- bare, unpassivated (001) surface of the C54 polymorph of TiSi2, surface Ti atom (bonded to 8 Si, and to Cl of the adsorbate; 0.1 Å above the adsorbate-free surface's top heavy atom) beside reacted MoO2Cl2 (split into ClMoO2 (on Si and Ti) and Cl (on Ti)), adsorbed at an areal density of 0.64/nm²: PBEsol ΔSCF on r2SCAN+rVV10 geometries (remark: its lab check passed, but had no case like this; the thin slab distorts; the surface is metastable, as it has a lower form; its calibration, in a metal, may not carry over; other products may be lower) Ti 2p3/2 core-electron binding energy (CEBE) from E_F on a scale anchored to one measured line 454.23 eV
- bare TiN(100), surface Ti atom (bonded to 5 N, and to O of the adsorbate; 0.1 Å below the adsorbate-free surface's top heavy atom; one of 2 alike) beside the adsorbed product of the step Ru(dmbd)(CO)3 → Ru(dmbd)(CO)2* + CO* (dmbd = 2,3-dimethylbutadiene), coverage 0.86 per nm²: PBEsol ΔSCF on r2SCAN+rVV10 geometries (remark: its lab check passed, but had no case like this; its calibration, in a metal, may not carry over; the product may have lower forms) Ti 2p3/2 core-electron binding energy (CEBE) from E_F on a scale anchored to one measured line 454.92 eV